Calculated properties

SrCdGeSe₄ in Ama2 by r²SCAN+rVV10 → centroid of the occupied Se 4p PDOS (E_VBM = 0) -1.95 eV
Cs₅AsSe₄Cl₂ in Amm2 by r²SCAN+rVV10 → centroid of the occupied Se 4p PDOS (E_VBM = 0) -1.19 eV, Cl 3p orbital occupancy per atom 5.8, centroid of the occupied Cl 3p PDOS (E_VBM = 0) -2.36 eV
rubidium barium plutonium bromide (RbBaPuBr₆) in P-31c by r²SCAN+U → centroid of the occupied Pu 5f PDOS (E_VBM = 0) -0.56 eV, Br 4p orbital occupancy per atom 5.5, centroid of the occupied Br 4p PDOS (E_VBM = 0) -1.91 eV
Rb₃AsCl₆ in P2₁/c by r²SCAN+rVV10 → centroid of the occupied Cl 3p PDOS (E_VBM = 0) -1.74 eV
In₅S₅Cl in P2₁/m by r2SCAN → centroid of the occupied Cl 3p PDOS (E_VBM = 0) -3.28 eV
ordered TlI₀.₅Br₀.₅ in P4/mmm by r²SCAN+rVV10 → centroid of the occupied Br 4p PDOS (E_VBM = 0) -2.07 eV
RbTl2Sn2I7 in Imm2 by r²SCAN+rVV10 → centroid of the occupied Sn 5s PDOS (E_VBM = 0) -5.97 eV, Sn 5p orbital occupancy per atom 1.8, I 5p orbital occupancy per atom 5.3, centroid of the occupied I 5p PDOS (E_VBM = 0) -2.26 eV
Cm₄Po₃S₄ in C2/m by r²SCAN+rVV10 → centroid of the occupied S 3p PDOS (E_VBM = 0) -2.64 eV
LiIn₂AsSe₂ in I-4m2 by r²SCAN+rVV10 → centroid of the occupied As 4p PDOS (E_VBM = 0) -2.18 eV, Se 4p orbital occupancy per atom 4.8, centroid of the occupied Se 4p PDOS (E_VBM = 0) -1.91 eV
lithium strontium indium arsenide (LiSrInAs₂) in C2/m by r²SCAN+rVV10 → centroid of the occupied As 4p PDOS (E_VBM = 0) -2.06 eV
lanthanum copper bromide (LaCuBr₄) in C2/c by r²SCAN+rVV10 → centroid of the occupied Br 4p PDOS (E_VBM = 0) -3.23 eV
rubidium lead magnesium chloride (RbPbMgCl₆) in P-31c by r²SCAN+rVV10 → centroid of the occupied Cl 3p PDOS (E_VBM = 0) -2.23 eV
TlCrGe₂Cl₈ in P-3 by r²SCAN+U+rVV10 → centroid of the occupied Ge 4s PDOS (E_VBM = 0) -5.54 eV, Ge 4p orbital occupancy per atom 1.5, Cl 3p orbital occupancy per atom 5.4, centroid of the occupied Cl 3p PDOS (E_VBM = 0) -2.48 eV
V₄SiTe₄S₄ in F-43m by r2SCAN → centroid of the occupied Te 5p PDOS (E_VBM = 0) -2.87 eV, S 3p orbital occupancy per atom 4.5, centroid of the occupied S 3p PDOS (E_VBM = 0) -3.42 eV
indium chromium iodide (InCrI₆) in C2 by r²SCAN+U+rVV10 → centroid of the occupied I 5p PDOS (E_VBM = 0) -1.75 eV
silver tin bromide (Ag₂Sn₃Br₈) in C2/m by r²SCAN+rVV10 → centroid of the occupied Br 4p PDOS (E_VBM = 0) -2.60 eV
RbGeBr₃ in R3m by r²SCAN+rVV10 → centroid of the occupied Br 4p PDOS (E_VBM = 0) -3.58 eV
C₃H₉Br₃P₂ in P2₁/c by r²SCAN+rVV10 → centroid of the occupied Br 4p PDOS (E_VBM = 0) -1.89 eV
potassium thallium sulfide (KTlS) in P2₁/m by r²SCAN+rVV10 → centroid of the occupied S 3p PDOS (E_VBM = 0) -1.65 eV
Y₃AsTe₃ in P6₃/m by r²SCAN+rVV10 → centroid of the occupied Te 5s PDOS (E_VBM = 0) -10.82 eV, Te 5p orbital occupancy per atom 4.6, centroid of the occupied Te 5p PDOS (E_VBM = 0) -2.36 eV
rubidium cerium manganese selenide (RbCeMnSe₃) in Cmcm by r²SCAN+rVV10 → centroid of the occupied Mn 3d PDOS (E_VBM = 0) -3.66 eV, Se 4p orbital occupancy per atom 4.8, centroid of the occupied Se 4p PDOS (E_VBM = 0) -2.93 eV
cesium bismuth bromide (Cs₃BiBr₆) in P4₂/m by r²SCAN+rVV10 → centroid of the occupied Br 4p PDOS (E_VBM = 0) -1.15 eV
sodium thallium cobalt chloride (NaTlCo₂Cl₆) in C2/c by r²SCAN+U+rVV10 → centroid of the occupied Cl 3p PDOS (E_VBM = 0) -2.04 eV
cesium rubidium hafnium selenide (CsRbHfSe₃) in C2/c by r²SCAN+rVV10 → centroid of the occupied Se 4p PDOS (E_VBM = 0) -1.75 eV
barium indium phosphide (Ba₃InP₃) in Pnma by r²SCAN+rVV10 → centroid of the occupied P 3p PDOS (E_VBM = 0) -1.26 eV
copper tantalum vanadium selenide (Cu₆TaVSe₈) in P-4m2 by r2SCAN → centroid of the occupied Se 4p PDOS (E_VBM = 0) -3.40 eV
Tl3SmHo2S6 in C2/m by r²SCAN+rVV10 → centroid of the occupied S 3p PDOS (E_VBM = 0) -2.60 eV
cesium potassium lanthanum iodide (CsK₂LaI₆) in R3 by r²SCAN+rVV10 → centroid of the occupied La 4f PDOS (E_VBM = 0) -0.44 eV, I 5p orbital occupancy per atom 5.5, centroid of the occupied I 5p PDOS (E_VBM = 0) -0.74 eV
Fr₂SnTeS₂ in C2/m by r²SCAN+rVV10 → centroid of the occupied Te 5p PDOS (E_VBM = 0) -0.87 eV, S 3p orbital occupancy per atom 4.9, centroid of the occupied S 3p PDOS (E_VBM = 0) -1.90 eV
rubidium gallium telluride (RbGaTe₂) in I4/mcm by r²SCAN+rVV10 → centroid of the occupied Te 5s PDOS (E_VBM = 0) -10.27 eV, Te 5p orbital occupancy per atom 4.6, centroid of the occupied Te 5p PDOS (E_VBM = 0) -1.61 eV
KAuZrSe3 in P21/m by r²SCAN+rVV10 → centroid of the occupied Se 4p PDOS (E_VBM = 0) -2.92 eV
TlHCl₂ in I4/mcm by r²SCAN+rVV10 → centroid of the occupied Cl 3p PDOS (E_VBM = 0) -2.37 eV